Calculated properties

According to PBEsol on r2SCAN geometries, one impact of a neutral 5 eV O atom on rearranged a-Si3N4 slab with NH2 and NH species (incident along the normal, aimed at a point 0.1 Å from the highest Si atom, on a line that passes 0.60 Å from H 0.7 Å above the top and 0.66 Å from N at the top, slab at 0 K, at the moment of the greatest force on the projectile) (remark: not checked against measurements; one trajectory, not a mean; a learned potential made the glass) has a potential energy V (zero for the slab at rest with the projectile far away) of 1.63 eV.
At the RPBE on r2SCAN geometries level, one impact of a neutral 25 eV Ar atom on Si(100)-(2×1), with one H on each dimer atom, after 6.8 exchanges per nm² of H for Cl (incident along the normal, on a line that passes 1.95 Å from Cl 1.9 Å above the top and 1.23 Å from Si 2.5 Å below the top, slab at 0 K, at the moment of the greatest force on the projectile) (remark: not checked against measurements; one trajectory, not a mean) shows a potential energy V (zero for the slab at rest with the projectile far away) of 14.61 eV.